Q: What does r2SCAN give for TlGaF6 (#148)?
A: The incompressibility is 34 GPa.

Q: What does HSE06 give for SrAgTeBr (#129)?
A: The calculated smallest direct gap is 1.943 eV and the hole eff. mass (directional harmonic avg.) is 0.598 m_e.

Task: estimate the mBEEF result for FeCo3Pd (#11).
Answer: magnetic moment per atom 1.76 μ_B/atom

Task: estimate the r2SCAN+D3(BJ) result for TaI3Br (C2/m) (remark: doubtful).
Answer: hole eff. mass (directional harmonic avg.) 0.747 m_e

Task: estimate the r2SCAN result for K2PdCd2Cl8 (#12).
Answer: V/N 25.7 Å³/atom

Q: What does MACE-MPA-0+D3(BJ) (machine-learned potential) give for Hg3GeO4 (#1)?
A: The E_f is -0.89 eV/atom.

Q: What does r2SCAN give for BaLa5O8 (I-4)?
A: The calculated VBM–CBM gap is 0.00 eV.

Task: estimate the MS-B86bl result for SbAl3N2P2 (#156).
Answer: average DOS within approximately ±0.2 eV of the Fermi level 0.179 states/eV per atom